Computed values

(001)-oriented ε-iron monosilicide surface, 8.8 Å film by rev-vdW-DF2 (remark: doubtful: it includes the strain energy of another functional's geometry) -> E_surf 2.7 J/m²
(111)-oriented c-elemental silicon surface, 9.4 Å film, hydrogen-capped by r2SCAN meta-GGA -> ionization potential (IP) 5.0 eV
half-Heusler LiCdAs in F-43m, (110) surface, 6.7 Å film by PET-MAD-S 1.6 (machine-learned potential) -> E_surf 0.6 J/m²
HgZn2S2Se in P3m1, substitutional Te impurity at the Se site (next to 4 Hg), 1 in 6 by GGA-PBE -> theoretical energy of the lowest unoccupied state relative to the highest occupied state 0.000 eV
Hf3S4Se2 in P-3m1, substitutional P impurity at the Se site, 1 in 8 by PBE+D3(BJ) -> substitutional energy 2.1 eV
FeCoNi in I4mm by revPBE -> DOS within ~0.4 eV of EF 1.016 states/eV per atom, spin polarization near EF -59.71 %, maximum atom-resolved spin moment 2.552 Bohr magnetons
MnFe3Ni12 in P4/mmm by GGA-PBE -> DOS within ~0.4 eV of EF 0.773 states/eV per atom, spin polarization near EF -42.60 %, maximum atom-resolved spin moment 3.328 Bohr magnetons
ordered Si0.5Ge0.5 in Pmm2, substitutional Sb impurity at the Ge site (site 3 of 4), 1 in 12 by DFT-LDA -> theoretical largest eigenvalue gap in the neighborhood of the Fermi level 0.330 eV, theoretical energy of the lowest unoccupied state relative to the highest occupied state 0.000 eV [measured: Si0.5Ge0.5 (alloy, amorphous): optical gap = 1.45 eV (film, hydrogenated a-Si,Ge:H, about 50 at.% Ge, glow discharge, Tauc plot)]
Hf4ZrSc3Si4Ge4 in Cm by SevenNet-l3i5 (machine-learned potential) -> K0 118 GPa
(010)-oriented Zr2NiP surface in P21/m, 5.5 Å film by GGA-PBE -> nearest-neighbor distance averaged over all atoms 2.464 angstrom, film thickness measured between the outermost atomic centers 3.762 angstrom, shortest interatomic distance 2.335 angstrom
ordered Sn0.625Si0.375 in P-43m by optB88-vdW -> volume 30 Å³/atom
(110)-oriented B2 caesium bromide surface, 15.0 Å film by PBE+D3(BJ) -> ionization potential (IP) 5.2 eV [measured: CsBr (Pm-3m): ionisation energy = 7.29 eV (photoelectric threshold)]
(0001)-oriented α-quartz silicon(IV) oxide surface, 9.1 Å film by PBE+D3(BJ) (remark: doubtful: it includes the strain energy of another functional's geometry) -> E_surf 2.4 J/m² [measured: SiO2 (quartz, P3121): mean surface energy = 0.78 J/m² (powder)]
dirubidium tungstate in P-1, neutral vacancy on the O sublattice (site 1 of 3), 28-atom cell, from the pure elements by GGA-PBEsol -> E_form 4.9 eV
NbWSi4 in C2/m by PET-MAD-S 1.6 (machine-learned potential) -> E_f -0.4 eV per atom
(010)-oriented Ge2N2O surface in Cmc21, 11.6 Å film by GGA-PBEsol -> E_surf 1.6 J/m²